Computed values

Task: estimate the PBE+D3(BJ) result for Ti4HfSe10 (P-3m1, no. 164) (biaxial ε∥ = +0.75%, (0001) plane).
Answer: density of states N(E) averaged over approximately EF ± 0.4 eV 0.295 states/eV per atom, strain energy Es 0.866 meV atom⁻¹ and average in-plane stress (tensile positive) 1.016 GPa

Q: What does LDA give for TiNb5N6 (R32)?
A: The density of states N(E) averaged over approximately EF ± 0.4 eV is 0.291 states/eV per atom.

Q: What does LDA give for Ni5Pt3CoFe3 (Pmm2, no. 25)?
A: The density of states N(E) averaged over approximately EF ± 0.4 eV is 0.959 states/eV per atom, the DOS spin polarization near EF is -44.85 % and the maximum spin magnetic moment on a single atom is 2.821 Bohr magnetons.

Task: estimate the PW91 result for B27-TiB.
Answer: density of states N(E) averaged over approximately EF ± 0.4 eV 0.555 states/eV per atom

Q: What does vdW-DF-cx give for MnSnO2Br2 (Pmm2)?
A: The density of states N(E) averaged over approximately EF ± 0.4 eV is 0.323 states/eV per atom and the maximum spin magnetic moment on a single atom is 4.259 Bohr magnetons.

Q: What does AM05 give for NbMoN2 (P3m1)?
A: The density of states N(E) averaged over approximately EF ± 0.4 eV is 0.389 states/eV per atom.

Q: What does PBE give for GaAlMg14 (Amm2, no. 38)?
A: The density of states N(E) averaged over approximately EF ± 0.4 eV is 0.337 states/eV per atom.

Q: What does RPBE give for Si2CGe (P3m1, no. 156)?
A: The density of states N(E) averaged over approximately EF ± 0.4 eV is 0.171 states/eV per atom.

Q: What does PW91 give for MoW2NbSe8 (P-6m2, no. 187) (biaxial ε∥ = -1.5%, (0001) plane)?
A: The density of states N(E) averaged over approximately EF ± 0.4 eV is 0.225 states/eV per atom.

Q: What does LDA give for Fe (I4/mmm, no. 139) (biaxial ε∥ = +0.8%, (001) plane)?
A: The density of states N(E) averaged over approximately EF ± 0.4 eV is 1.487 states/eV per atom and the maximum spin magnetic moment on a single atom is 1.240 Bohr magnetons.
As measured, unstrained Fe (γ, Fm-3m) has an ordered moment of 0.7 μB (for Fe, neutron diffraction).

Q: What does LDA give for CdSb4 (P21/c, no. 14)?
A: The density of states N(E) averaged over approximately EF ± 0.4 eV is 0.241 states/eV per atom.

Task: estimate the revTPSS result for Mo5W3N8 (P-3m1, no. 164) (biaxial ε∥ = -3%, (0001) plane).
Answer: density of states N(E) averaged over approximately EF ± 0.4 eV 0.368 states/eV per atom

Q: What does PBEsol give for GeSiCSn (P3m1, no. 156) (external pressure of 12 GPa) (remark: doubtful: the average over energy may be far from the value at the Fermi level itself, and can even change the other way)?
A: The density of states N(E) averaged over approximately EF ± 0.4 eV is 0.197 states/eV per atom.

Q: What does MS2 give for Nb4Ta3ZrN8 (P3m1, no. 156) (external pressure of 6 GPa)?
A: The density of states N(E) averaged over approximately EF ± 0.4 eV is 0.218 states/eV per atom.

Q: What does PBE give for cubic perovskite SrCoO3 (Pm-3m) (spins alternating (111) planes) (remark: doubtful)?
A: The density of states N(E) averaged over approximately EF ± 0.4 eV is 0.966 states/eV per atom.

Q: What does PBE give for NbZrCN (P4mm, no. 99) (+1.5% uniaxial strain parallel to [001])?
A: The density of states N(E) averaged over approximately EF ± 0.4 eV is 0.387 states/eV per atom and the uniaxial stress (tension positive) is 7.195 GPa.

Task: estimate the r²SCAN+rVV10 result for GaB5N3P3 (P3m1, no. 156) (external pressure of 1.5 GPa).
Answer: density of states N(E) averaged over approximately EF ± 0.4 eV 0.092 states/eV per atom

Q: What does PBE+D3(BJ) give for Cu4C2N3F3 (P-62m, no. 189) (remark: doubtful)?
A: The density of states N(E) averaged over approximately EF ± 0.4 eV is 0.517 states/eV per atom.

Q: What does PW91 give for Hf3Ti2Zr2Si5 (C2, no. 5) (external pressure of 3 GPa)?
A: The density of states N(E) averaged over approximately EF ± 0.4 eV is 0.695 states/eV per atom.

Q: What does PBE+D3(BJ) give for W3NbS7Se (Cm, no. 8) (-2% uniaxial strain parallel to [100])?
A: The density of states N(E) averaged over approximately EF ± 0.4 eV is 0.232 states/eV per atom, the strain energy Es is 1.942 meV atom⁻¹ and the uniaxial stress (tension positive) is -1.615 GPa.

Q: What does PBEsol give for AuCu3Sn4 (Pmma) (+2% biaxial strain in the (001) plane)?
A: The density of states N(E) averaged over approximately EF ± 0.4 eV is 0.347 states/eV per atom, the strain energy Es is 6.257 meV atom⁻¹ and the average in-plane stress (tensile positive) is 2.635 GPa.

Q: What does PBE give for TaSi5Ge6 (P-4m2, no. 115) (external pressure of 6 GPa)?
A: The density of states N(E) averaged over approximately EF ± 0.4 eV is 0.316 states/eV per atom.

Task: estimate the PBE result for Co6ZrGe3Si3 (P-6m2, no. 187).
Answer: density of states N(E) averaged over approximately EF ± 0.4 eV 0.708 states/eV per atom

Q: What does LDA give for ZrHf5N6 (P2/m, no. 10)?
A: The density of states N(E) averaged over approximately EF ± 0.4 eV is 0.284 states/eV per atom.

Q: What does r2SCAN give for Al2In4P3N3 (Cm, no. 8)?
A: The density of states N(E) averaged over approximately EF ± 0.4 eV is 0.043 states/eV per atom.

Task: estimate the r2SCAN result for MoCrTi4N6 (C2/m, no. 12).
Answer: density of states N(E) averaged over approximately EF ± 0.4 eV 0.356 states/eV per atom, DOS spin polarization near EF -9.21 % and maximum spin magnetic moment on a single atom 2.119 Bohr magnetons

Q: What does PBE give for AuCuAl4 (Cccm) (-2.4% uniaxial strain along [100])?
A: The density of states N(E) averaged over approximately EF ± 0.4 eV is 0.341 states/eV per atom, the strain energy Es is 3.556 meV atom⁻¹ and the uniaxial stress (tension positive) is -3.806 GPa.

Task: estimate the LAK result for Sn3MoSe8 (Pmm2) (remark: doubtful).
Answer: density of states N(E) averaged over approximately EF ± 0.4 eV 0.274 states/eV per atom

Task: estimate the r2SCAN result for Al12Ta (Im-3, no. 204).
Answer: density of states N(E) averaged over approximately EF ± 0.4 eV 0.445 states/eV per atom

Task: estimate the PBEsol result for Os3NiSb3As5 (Pm) (on the lattice of Fe3NiSb3As5) (remark: doubtful: the average over energy may be far from the value at the Fermi level itself, and can even change the other way).
Answer: density of states N(E) averaged over approximately EF ± 0.4 eV 0.248 states/eV per atom

Q: What does PBEsol give for Al2Ta7TiC6 (P3m1, no. 156) (biaxial ε∥ = -1.5%, (0001) plane)?
A: The density of states N(E) averaged over approximately EF ± 0.4 eV is 0.247 states/eV per atom, the strain energy Es is 9.494 meV atom⁻¹ and the average in-plane stress (tensile positive) is -8.040 GPa.

Q: What does r2SCAN give for V3S4 (P63/m) (+1.6% uniaxial strain along [11-20])?
A: The density of states N(E) averaged over approximately EF ± 0.4 eV is 0.507 states/eV per atom, the strain energy Es is 1.415 meV atom⁻¹ and the uniaxial stress (tension positive) is 1.697 GPa.